compound; space group; case; functional; remark; result
MgMn6Sn6; P6/mmm; spin-restricted; revPBE; doubtful; DOS within ~0.4 eV of EF 1.622 states/eV per atom
ReTiMo2Te8; Pmm2; +2.25% shear strain between [100] and [010]; r²SCAN; -; DOS within ~0.4 eV of EF 0.518 states/eV per atom
MnAuNiIn; P42/mmc; -; DFT-LDA; -; "DOS within ~0.4 eV of EF 0.800 states/eV per atom; spin polarisation near the Fermi level -51.42 %; largest on-site spin moment 3.425 Bohr magnetons"
Co5Pt3Pd2; P2/m; ferromagnetic; GGA-PBE; -; "DOS within ~0.4 eV of EF 1.171 states/eV per atom; spin polarisation near the Fermi level -62.76 %; largest on-site spin moment 1.866 Bohr magnetons"